Simulation summary

1. amorphous InGaZnO4 of low density (4.75 g/cm³), O atom (bonded to 1 In, 1 Ga and 1 Zn; 3.99 Å from the defect) at interstitial H (charge -1; as a hydroxyl; nearest metals Ga at 2.4 Å, Ga at 2.5 Å, Zn at 2.5 Å, Zn at 3.2 Å and In at 3.4 Å): HSE06 on r²SCAN geometries (remark: such values missed their lab check; a learned potential made the glass; metals trap two of the electrons, and in HSE06 such forms are almost never as stable as charge +1; includes a lasting rearrangement of the glass; the sign means little, as η is near 1) quadrupole coupling C_Q of ¹⁷O -4.68 MHz
2. amorphous mixed oxide of indium, gallium and zinc in the atomic proportions 2:1:1, O atom (bonded to 2 In and 1 Ga; to 3 In and 1 Ga without the defect; 2.23 Å from the defect) at an O vacancy (charge +2; the missing O was bonded to 4 In; nearest metals In at 2.1 Å, In at 2.2 Å, In at 2.6 Å, In at 2.9 Å and In at 3.5 Å): HSE06 on r²SCAN geometries (remark: such values missed their lab check; a learned potential made the glass) quadrupole coupling C_Q of ¹⁷O 5.58 MHz